crystal & space group & functional & average volume per atom [Å³ per atom] \\
\hline
C6H8B2Se4 & P-1, No. 2 & r2SCAN+D3(BJ) & 14.0 \\
BaTi2AlO6 & Cm, No. 8 & MACE-MPA-0 (machine-learned potential) & 11.4 \\